Calculated properties

tetragonal BiAsO4 (space group I4_1/a), (1 0 1)-oriented surface, Bi-terminated, with O beneath by r2SCAN -> surface energy 0.57 J/m2
cubic Fe2K9S7 (space group P2_13), (1 0 0)-oriented surface, K-terminated, with KS beneath by r2SCAN+rVV10 -> surface energy 0.45 J/m2
hexagonal Co6Si2B (space group P-62m), (0001)-oriented surface, terminated by a half layer of Co3B, with Co3Si2 beneath by r2SCAN -> surface energy 2.51 J/m2
BaMnSbF (space group P4/nmm), (101) surface, ending in Sb over MnF by r2SCAN+rVV10 -> surface energy 0.81 J/m2
tetragonal ZnBaPF (space group P4/nmm), (1 0 1)-oriented surface, Ba-terminated, with ZnF beneath by r2SCAN -> surface energy 0.67 J/m2
orthorhombic Au3Hf (space group Pmmn), (0 1 0)-oriented surface, terminated by a half layer of Au, with HfAu beneath by r2SCAN -> surface energy 1.40 J/m2
luberoite (Pt5Se4), (1 0 0)-oriented surface, Se-terminated, with Pt beneath by r2SCAN -> surface energy 0.96 J/m2
KSi2P3 (space group C2/c), (001) surface, ending in P over K by r2SCAN -> surface energy 0.31 J/m2